Q: What does ωB97M-V/C-PCM//B3LYP-D4 give for Si-Si cleavage by OH⁻(aq) in SiGe modeled as the Si(GeH3)(SiH3)(OH)-SiH3 cluster (3 further explicit waters, etchant at 1 mol/L, associative path) (remark: this method missed its lab check)?
A: The complexation free energy at 25 °C (reactant complex minus separated reactants) is -17.3 kJ mol⁻¹, the Gibbs free energy of the first transition state (Si-O bond formation) relative to the separated reactants at 25 °C is 30.3 kJ mol⁻¹, the relative Gibbs energy of intermediate 1 (adduct, 25 °C, separated reactants = 0) is -8.7 kJ mol⁻¹, the Gibbs free energy of TS2 (Si–Si bond cleavage) relative to the separated reactants at 25 °C is 17.7 kJ mol⁻¹, the relative free energy of the bond-cleaved second intermediate bearing a new group on its center (25 °C, sum of isolated reactants set to zero) is -6.8 kJ mol⁻¹ and the free energy of the third activated complex (H transfer) relative to the sum of the individual reactant free energies at 25 °C is -5.7 kJ mol⁻¹.

Q: What does ωB97M-V/SMD//B3LYP-D4 give for Si–C bond cleavage by HF in the low-k organosilicate cluster model Si(OSiH3)(OH)2-CH3 in aqueous solution (3 further explicit waters, etchant at 1 mol/L, associative path) (remark: this method missed its lab check)?
A: The complexation free energy at 25 °C (reactant complex minus separated reactants) is 18.7 kJ mol⁻¹, the G_rel of the 1st TS (Si–F formation with 4-fold H transfer, 25 °C, separated reactants as reference) is 113.6 kJ mol⁻¹, the Gibbs free energy of the intermediate (adduct) relative to the separated reactants at 25 °C is 43.2 kJ mol⁻¹, the G(TS2) − ΣG(isolated reactants) for Si–C breaking with 3 H transfers at 25 °C is 162.5 kJ mol⁻¹ and the Gibbs free energy change from the separated reactants to the product complex at 25 °C is -95.0 kJ mol⁻¹.

Q: What does LC-ωPBE-D3(BJ)/SMD//B3LYP-D4 give for the aqueous cleavage of the Zn-O bond of Zn(OH)(H2O)2-OZn(OH)(H2O)2 (a cluster model of an oxide of In, Ga, Zn or Sn, such as IGZO or ITO) by H2O2 (keeping its O-O bond) (3 further explicit waters, etchant at 1 mol/L, a path on which the metal first binds the new group) (remark: this method missed its lab check; includes the metal's uptake of water; the metal may hold too few waters; forms with a further bridge, which can be much lower, were left out)?
A: The complexation free energy at 25 °C (reactant complex minus separated reactants) is -6.7 kJ mol⁻¹, the G_rel of the 1st TS (Zn–O formation with 2-fold H transfer, 25 °C, separated reactants as reference) is 9.9 kJ mol⁻¹, the Gibbs energy with respect to the infinitely separated reactants of the intermediate with the bond intact and a new group other than water coordinated to the metal at 25 °C is 3.1 kJ mol⁻¹, the ΔG(isolated reactants → transition state 2) for cleavage of the Zn–O bond at 25 °C is 26.1 kJ mol⁻¹ and the Gibbs free energy change from the separated reactants to the product complex at 25 °C is 10.3 kJ mol⁻¹.

Task: estimate the LC-ωPBE-D3(BJ)/SMD//B3LYP-D4 result for the aqueous WO2(OH)-OWO2OH + H2O2 reaction (W–O cleaved, etchant O–O bond preserved, WO3 cluster model) (3 further explicit waters, etchant at 1 mol/L, a path on which the metal first binds the new group) (remark: this method missed its lab check; includes the metal's uptake of water; the metal may hold too few waters; forms with a further bridge, which can be much lower, were left out).
Answer: complexation free energy at 25 °C (reactant complex minus separated reactants) -31.5 kJ mol⁻¹, Gibbs free energy of the first transition state (W-O bond formation) relative to the separated reactants at 25 °C -3.5 kJ mol⁻¹, ΔG of the first intermediate (bond unbroken, new non-aqua ligand on the metal) vs. separated reactants at 25 °C -22.5 kJ mol⁻¹, ΔG of TS2 vs. separated reactants (H transfer, 25 °C) 16.0 kJ mol⁻¹, Gibbs free energy of the second intermediate (bond intact, new non-water ligand on the metal) relative to the separated reactants at 25 °C 8.2 kJ mol⁻¹ and free energy at 25 °C of the third activated complex (cleavage of the W-O bond) with the separated reactants taken as zero 31.7 kJ mol⁻¹

Task: estimate the ωB97M-V/SMD//B3LYP-D4 result for the breaking of the Si-N bond by HF2⁻(aq) in SiN_x modeled as the cluster Si(NH2)2F-NHSiH3 (2 further explicit waters, etchant at 1 mol/L, associative path) (remark: this method missed its lab check).
Answer: complexation free energy at 25 °C (reactant complex minus separated reactants) 22.2 kJ mol⁻¹, Gibbs free energy of the first transition state (Si-F bond formation) relative to the separated reactants at 25 °C 46.9 kJ mol⁻¹, relative Gibbs energy of intermediate 1 (adduct, 25 °C, separated reactants = 0) 9.3 kJ mol⁻¹, relative Gibbs energy of TS2 (2 H transfers, 25 °C, separated reactants = 0) 10.7 kJ mol⁻¹, Gibbs energy ΔG of the 2nd intermediate (addition complex) relative to the infinitely separated reactants at 25 °C -30.9 kJ mol⁻¹ and TS3 free energy referenced to the free reactants (Si-F bond making, 25 °C) 26.9 kJ mol⁻¹

Task: estimate the r²SCAN-D4/SMD//B3LYP-D4 result for the splitting of the silicon model compound SiH2F-SiH3 at the Si-Si bond by the F⁻ anion in water (3 further explicit waters, etchant at 1 mol/L, associative path) (remark: this method missed its lab check).
Answer: complexation free energy at 25 °C (reactant complex minus separated reactants) 23.7 kJ mol⁻¹, relative Gibbs energy of intermediate 1 (adduct, 25 °C, separated reactants = 0) 0.1 kJ mol⁻¹, Gibbs free energy of TS2 (Si–Si bond cleavage) relative to the separated reactants at 25 °C 58.6 kJ mol⁻¹, relative free energy of the bond-cleaved second intermediate bearing a new group on its center (25 °C, sum of isolated reactants set to zero) 53.0 kJ mol⁻¹, Gibbs free energy of intermediate 3 (bond cleaved, new group on the central atom) relative to the separated reactants at 25 °C 44.8 kJ mol⁻¹ and Gibbs free energy of the fourth transition state (2 H transfers) relative to the separated reactants at 25 °C 39.6 kJ mol⁻¹

Task: estimate the r²SCAN-D4/SMD//B3LYP-D4 result for the aqueous Si(OH)3-CH2SiH3 + HF2⁻ reaction (Si-C bond broken, SiC or SiCO cluster model) (4 further explicit waters, etchant at 1 mol/L, associative path) (remark: this method missed its lab check).
Answer: complexation free energy at 25 °C (reactant complex minus separated reactants) -2.7 kJ mol⁻¹, Gibbs free energy of the first transition state (Si-F bond formation) relative to the separated reactants at 25 °C 59.4 kJ mol⁻¹, Gibbs free energy of the intermediate (adduct) relative to the separated reactants at 25 °C 33.5 kJ mol⁻¹, G(TS2) − ΣG(isolated reactants) for Si–C breaking with 3 H transfers at 25 °C 128.6 kJ mol⁻¹ and Gibbs free energy change from the separated reactants to the product complex at 25 °C -87.2 kJ mol⁻¹

Q: What does PBE0-D3(BJ)/SMD//B3LYP-D4 give for the aqueous cleavage of the Si-Cl bond of SiH3-Cl by water (helped by HF) (3 further explicit waters, etchant at 1 mol/L, associative path) (remark: this method missed its lab check)?
A: The complexation free energy at 25 °C (reactant complex minus separated reactants) is 24.5 kJ mol⁻¹, the Gibbs free energy of the intermediate (adduct) relative to the separated reactants at 25 °C is 23.4 kJ mol⁻¹, the Gibbs free energy of TS2 (Si–Cl bond cleavage with 4 H transfers) relative to the separated reactants at 25 °C is 27.7 kJ mol⁻¹ and the Gibbs free energy change from the separated reactants to the product complex at 25 °C is 0.8 kJ mol⁻¹.

Q: What does ωB97M-V/SMD//B3LYP-D4 give for the aqueous cleavage of the Si-N bond of Si(NH2)3-NHSiH3 (a cluster model of silicon nitride) by water (helped by H3PO4) (3 further explicit waters, etchant at 1 mol/L, associative path) (remark: this method missed its lab check)?
A: The complexation free energy at 25 °C (reactant complex minus separated reactants) is -7.0 kJ mol⁻¹, the Gibbs free energy of the first transition state (Si-O bond formation) relative to the separated reactants at 25 °C is 5.1 kJ mol⁻¹, the relative Gibbs energy of intermediate 1 (adduct, 25 °C, separated reactants = 0) is -11.0 kJ mol⁻¹, the Gibbs energy ΔG of the 2nd intermediate (addition complex) relative to the infinitely separated reactants at 25 °C is 1.5 kJ mol⁻¹, the Gibbs free energy change for forming the third intermediate (adduct) from the isolated reactants at 25 °C is -61.9 kJ mol⁻¹ and the Gibbs free energy of the fourth intermediate (adduct) relative to the separated reactants at 25 °C is -41.0 kJ mol⁻¹.

Q: What does LC-ωPBE-D3(BJ)/SMD//B3LYP-D4 give for the cleavage of the Si–N bond of the silicon nitride cluster model Si(NH2)2(OH)-NHSiH3 by HF in aqueous solution (3 further explicit waters, etchant at 1 mol/L, associative path) (remark: this method missed its lab check)?
A: The complexation free energy at 25 °C (reactant complex minus separated reactants) is -8.2 kJ mol⁻¹, the Gibbs free energy of the first transition state (Si-O bond formation) relative to the separated reactants at 25 °C is 17.2 kJ mol⁻¹, the relative Gibbs energy of intermediate 1 (adduct, 25 °C, separated reactants = 0) is -4.2 kJ mol⁻¹, the Gibbs energy ΔG of the 2nd intermediate (addition complex) relative to the infinitely separated reactants at 25 °C is -12.2 kJ mol⁻¹, the Gibbs free energy change at 25 °C from the separated reactants to the third transition state (3 H transfers) is 7.6 kJ mol⁻¹ and the Gibbs free energy change for forming the third intermediate (adduct) from the isolated reactants at 25 °C is -52.9 kJ mol⁻¹.

Task: estimate the r²SCAN-D4/SMD//B3LYP-D4 result for the aqueous cleavage of the Si-O bond of Si(OH)3-OCH3 (a cluster model of deposited SiO2) by OH⁻ (3 further explicit waters, etchant at 1 mol/L, associative path) (remark: this method missed its lab check).
Answer: complexation free energy at 25 °C (reactant complex minus separated reactants) -15.8 kJ mol⁻¹, Gibbs free energy of the first transition state (Si-O bond formation) relative to the separated reactants at 25 °C 32.4 kJ mol⁻¹, Gibbs free energy of the intermediate (adduct) relative to the separated reactants at 25 °C 6.4 kJ mol⁻¹, ΔG(isolated reactants → transition state 2) for cleavage of the Si–O bond at 25 °C 23.8 kJ mol⁻¹ and Gibbs free energy change from the separated reactants to the product complex at 25 °C -18.5 kJ mol⁻¹

Task: estimate the ωB97M-V/C-PCM//B3LYP-D4 result for the aqueous cleavage of the Si-O bond of Si(OSiH3)(OH)F-OSiH3 (a cluster model of SiO2) by HF with H3O⁺ (3 further explicit waters, etchant at 1 mol/L, its parts already together, associative path) (remark: this method missed its lab check).
Answer: complexation free energy at 25 °C (reactant complex minus separated reactants) 38.7 kJ mol⁻¹, first transition-state free energy with respect to infinitely separated reactants (silicon–fluorine bond formation and hydrogen transfer, 25 °C) 69.6 kJ mol⁻¹, relative Gibbs energy of intermediate 1 (adduct, 25 °C, separated reactants = 0) 50.9 kJ mol⁻¹, ΔG of TS2 vs. separated reactants (H transfer, 25 °C) 47.3 kJ mol⁻¹, Gibbs energy ΔG of the 2nd intermediate (addition complex) relative to the infinitely separated reactants at 25 °C 33.9 kJ mol⁻¹ and free energy at 25 °C of the third activated complex (cleavage of the Si-O bond) with the separated reactants taken as zero 42.2 kJ mol⁻¹